formula & case & functional & Born effective charge Z* of Pr (average) [e] & Born effective charge Z* of Hf (average) [e] & Born effective charge Z* of Zr (average) [e] & Born effective charge Z* of O (average) [e] \\
\hline
polar Pca2₁ Hf$_{0.5}$Zr$_{0.5}$O$_2$ containing Pr on 6.25% of cation sites together with compensating O-site vacancies on 1.56% of O sites & stress-free, one quasi-random Hf15Zr15Pr2O63 cell & r2SCAN+rVV10 & 4.18 & 5.23 & 5.29 & -2.64 \\